With r2SCAN meta-GGA, we obtain for KTl3 [P63/mmc] a net magnetization of 0.0 μB per atom.